{"formula": "zinc-blende GaN", "xc": "GGA-PBEsol", "bulk modulus [GPa]": 188, "experiment": "GaN (hexagonal, P63mc): bulk modulus 188 GPa"}
{"formula": "Ba3Ti2SnO9", "sg": "Cmmm", "xc": "r²SCAN", "remark": "doubtful", "electron effective mass [electron masses]": 2.18}
{"formula": "TaNbC2", "sg": "P-3m1", "xc": "r²SCAN", "lowest optical phonon at the zone centre (negative if imaginary) [cm⁻¹]": 96.66}
{"formula": "Sc5AlN6", "sg": "P4/mmm", "xc": "PET-OMat-S+D3(BJ) (machine-learned potential)", "volume [Å³ per atom]": 10.8}